1. LaPdGe2Si (space group I4mm, No. 107), (100) surface, 11.1 Å slab: DFT-r2SCAN surface energy γ 0.94 J/m²
2. Ga5Al3N6As2 (space group P3m1): DFT (LDA) DOS near EF (about ±0.4 eV) 0.118 states/eV per atom
3. CrB-type NiB, O dopant on a B site (O_B), 25% O doping: r2SCAN+rVV10 DOS near EF (about ±0.4 eV) 0.465 states/eV per atom
4. InGaNAs (space group Cm, No. 8), (010) surface, 7.4 Å slab: rev-vdW-DF2 (remark: doubtful: it includes the strain energy of another functional's geometry) surface energy γ 0.37 J/m²